Simulation summary

Ta (space group Im-3m), vacancy-mediated migration of Rh, substitutional on the Ta site, paired with V_Ta; r²SCAN (remark: not checked against measurements); activation energy for migration in three dimensions 1.82 eV; energy of the highest solute–vacancy exchange transition state above the lowest-energy solute–vacancy pair 1.82 eV; binding energy of the solute–vacancy pair (positive values mean binding) 0.31 eV
Si(100)-(2×1), with one H on each dimer atom, one impact of a neutral 15 eV Ar atom, incident along the normal, aimed at a point 0.1 Å from the middle of the widest gap between the top atoms, on a line that passes 1.91 Å from Si 1.2 Å below the top and 0.15 Å from Si 2.5 Å below the top, slab at 0 K; RPBE molecular dynamics (remark: not checked against measurements; one trajectory, not a mean); kinetic energy of the scattered Ar 0.79 eV; reflected Ar energy as a percentage of its incident energy 5.3 %
shorted FeCAP made of (001)-oriented Pca21 HfO2 and (0001)-oriented, boron-terminated ZrB2 electrodes, film: 8 cation layers, single domain, electrodes: AlB2-type ZrB2 strained to film, interfaces: abrupt, polarization reference: cubic fluorite; PBEsol on r²SCAN+rVV10 geometries (remark: not checked against measurements); electric field across the film thickness (negative when opposing the polarisation) 6.2 MV/cm
amorphous InGaZnO4 (cooled at 270 K/ps), O atom (bonded to 2 Ga and 1 Zn; 2.99 Å from the defect) at an O vacancy with one H 3.5 Å away (charge -1; as H on metal; the missing O was bonded to 1 In and 3 Zn; the metals nearest to the vacant site are In at 1.6 Å, In at 1.8 Å, Zn at 2.0 Å, Zn at 3.6 Å and In at 3.9 Å); LAK on r²SCAN geometries (remark: such values missed their lab check; a learned potential made the glass; metals trap two of the electrons, and in HSE06 such forms are almost never as stable as charge +1; includes a lasting rearrangement of the glass); ¹⁷O quadrupolar coupling constant C_Q -2.94 MHz
amorphous In-Zn oxide (In:Zn = 1:1), O atom (neighbours Zn at 2.03 Å (which has 4 O), In at 2.12 Å (6 O), In at 2.12 Å (5 O), In at 2.54 Å (5 O)), defect-free, quenched sample 5, 1 eV broadening, energy scale calibrated to ZnO's measured peak; r²SCAN with half a core hole (remark: not checked against measurements; a learned potential made the glass); cross section at the 1st of 3 maxima in the O K-edge NEXAFS spectrum 0.98 Mb; peak absorption cross section at the oxygen K edge (2nd peak out of 3) 0.94 Mb; σ_peak (O K-edge XAS, peak 3 of 3) 0.55 Mb
reaction Ni(CH3N(CH3)CH2C(CH3)O)(dmap)* → Ni(dmap)* + CH3N(CH3)CH2C(CH3)O* on Ni(111), dmap: 1-dimethylamino-2-propoxide; RPBE//rev-vdW-DF2 (remark: no saddle was found on the path); peak energy of the proposed reaction pathway with respect to the adsorbed reactant 0.49 eV
gas-phase ligand exchange Ti(CH3)2Cp2 + Si2H6 → TiH(CH3)Cp2 + CH3SiH2SiH3; PBE0-D3(BJ)//ωB97X-D3(BJ) (remark: not checked against measurements); activation enthalpy at 298 K relative to the separated reactants on the singlet surface 104.7 kJ mol⁻¹
second transition state in the aqueous cleavage of the Ge-F bond of Ge(OH)3-F by F⁻, 3 further explicit waters, etchant at 1 mol/L, associative path; at this point: Ge-F breaks; ωB97M-V/SMD//B3LYP-D4; Wiberg bond order (WBO) of the germanium–fluorine bond to the leaving group 0.09; partial charge on the central Ge from IAO population analysis 1.80 e; net atomic charge of the leaving F from IAO population analysis -0.66 e
transition state in the aqueous cleavage of the Si-H bond of Si(OSiH3)(SiH3)2-H (a cluster model of silicon's native oxide) by acid hydrolysis with H3O⁺, 3 further explicit waters, etchant at 1 mol/L, direct path with no adduct; at this point: Si-O forms, Si-H breaks and 3 H transfers; B3LYP-D4/C-PCM (remark: a structure keeps a stray imaginary mode); Si–H distance to the leaving group 1.759 Å; modulus of the imaginary frequency ω_i 681 cm^-1; incipient Si–O bond length 1.944 Å; entering group–reaction centre–leaving group angle 175 deg
thermal ALD of ZrSi2 on Si-terminated ZrSi2(021) (axes c < a < b) from Zr(N(CH3)2)3Cp, then Si3H8, doses: 10 Pa for 2 s then 100 Pa for 10 s, with 5 s purges; a mean-field microkinetic model on rev-vdW-DF2 (worse than guessing on published processes) (remark: this model missed its lab check; the model has no sink for the precursor's carbon, so any that stays limits growth; no growth of ZrSi2, with solid SiC favoured; that may be false, as this functional puts deposition too far uphill); net growth per cycle of silicon at a deposition temperature of 300 °C 0.00 atoms/nm²; net growth per cycle of zirconium at a deposition temperature of 300 °C 0.00 atoms/nm²; net growth per cycle of silicon at a deposition temperature of 400 °C 0.0073 atoms/nm²; net growth per cycle of zirconium at a deposition temperature of 400 °C 0.00 atoms/nm²
reaction Al(CH3)3* + Ti(CH3)Cl3* → Al(CH3)3Cl* + Ti(CH3)Cl2* on the Al-terminated Al3Ti(110) surface; harmonic transition-state theory on r²SCAN+rVV10//rev-vdW-DF2 (remark: the same calculation in rev-vdW-DF2 missed its lab check on barriers; the program warned about an electronic state; only an estimate, as no saddle converged; further bonds break past the saddle); log10 k_fwd (s⁻¹ per site, unit coverages) at 200 °C -1.9; log10 k_fwd (s⁻¹ per site, unit coverages) at 300 °C 0.8; log10 k_fwd (s⁻¹ per site, unit coverages) at 400 °C 2.8
gas-phase ligand exchange Pt(MeCp)(CH3)3 + Al(C2H5)3 → Pt(C2H5)(MeCp)(CH3)2 + Al(C2H5)2(CH3); PBE0-D3(BJ)//ωB97X-D3(BJ) (remark: not checked against measurements; a lower saddle may exist); H(TS) − ΣH(isolated starting reactants) at 298 K for step 2 of 2 on the singlet path 57.7 kJ mol⁻¹